SevenNet-l3i5 (machine-learned potential) gives Sc6Fe3Zn3B2C in C2/m (remark: doubtful: the cell and its end members may not have kept one structure) a mixing enthalpy with respect to P4/mmm Sc₂FeZnC and P4/mmm Sc₂FeZnB of -3.682 meV per atom.